First-principles data

| Crystal | System | Method | Heat of solution of magnesium on the cobalt sublattice [eV] | Enthalpy of solution of Mg substituting for Co at the solubility limit [eV] | Change in supercell volume on replacing one cobalt atom with magnesium [Å3] |
|---|---|---|---|---|---|
| hcp cobalt metal | dilute Mg solute | DFT-r2SCAN | 1.25 | 1.25 | 3.2 |